Calculated properties

BiFeTeO6 in P-31c / r2SCAN+U / density: 6.90 g/cm³ / energy above the lowest-energy combination of other phases: -11 meV/atom
IrK₂O₄ in No. 139 / DFT-r2SCAN / density: 5.50 g/cm³ / energy above the lowest-energy combination of other phases: 62 meV/atom / cohesive energy Ec: 4.11 eV per atom / DOS(EF): 0.37 per eV per atom
Zn₃Cs₂N₂S in No. 7 / DFT-r2SCAN / density: 4.31 g/cm³ / energy above the lowest-energy combination of other phases: 55 meV/atom / cohesive energy Ec: 2.72 eV per atom
RuW in No. 123 / DFT-r2SCAN / density: 15.80 g/cm³ / cohesive energy Ec: 6.83 eV per atom
PbK₉ in No. 187 / DFT-r2SCAN / density: 1.29 g/cm³ / energy above the lowest-energy combination of other phases: 47 meV/atom / cohesive energy Ec: 1.07 eV per atom / DOS(EF): 0.67 per eV per atom
Cd₂Sb₃Br in No. 15 / r2SCAN+rVV10 / density: 5.78 g/cm³ / energy above the lowest-energy combination of other phases: 20 meV/atom / cohesive energy Ec: 2.37 eV per atom
CoCrSb₂ in No. 164 / DFT-r2SCAN / density: 7.90 g/cm³ / energy above the lowest-energy combination of other phases: 25 meV/atom / cohesive energy Ec: 3.42 eV per atom / DOS(EF): 0.36 per eV per atom
SnLi₄S₄ in No. 121 / r2SCAN+rVV10 / density: 2.41 g/cm³ / energy above the lowest-energy combination of other phases: 89 meV/atom / cohesive energy Ec: 3.60 eV per atom [measured: SnLi4S4 (orthorhombic, Pnma): density = 2.552 g/cm³ (X-ray density)]
AlGdO₃ in No. 140 / DFT-r2SCAN / density: 7.53 g/cm³ / energy above the lowest-energy combination of other phases: 20 meV/atom / cohesive energy Ec: 6.79 eV per atom [measured: AlGdO3 (perovskite, Pnma): density = 7.44 g/cm³]
NiCuTl₂F₆ in No. 123 / DFT-r2SCAN / density: 7.79 g/cm³ / energy above the lowest-energy combination of other phases: 25 meV/atom / cohesive energy Ec: 3.80 eV per atom
PtTi₂C in No. 194 / DFT-r2SCAN / density: 9.62 g/cm³ / energy above the lowest-energy combination of other phases: 86 meV/atom / cohesive energy Ec: 6.57 eV per atom / DOS(EF): 0.81 per eV per atom
MgRhPdSb in F-43m, no spin / DFT-r2SCAN / density: 9.03 g/cm³ / cohesive energy Ec: 3.97 eV per atom / DOS(EF): 0.60 per eV per atom